First-principles data

WMoO6 (space group P4/n)
functional: revPBE
remark: doubtful
mh* (harmonic average over directions): 3.096 m_e

monoclinic RbAu3S2 (space group C2/m, monoclinic)
functional: GGA-PBEsol
remark: doubtful: it includes the strain energy of another functional's geometry
formation energy from the elements: -0.3 eV/atom